First-principles data

| compound | space group | case | functional | result |
|---|---|---|---|---|
| AcIrH4 | C2/c | - | r2SCAN | ⟨V_Bader⟩(Ac) 22.9 Å³; ⟨V_Bader⟩(Ir) 23.8 Å³; ⟨V_Bader⟩(H) 6.5 Å³ |
| WRu3 | I4/mmm | Mössbauer signal from 99Ru nuclei | r2SCAN | average isomer shift relative to Ru metal 0.04 mm/s |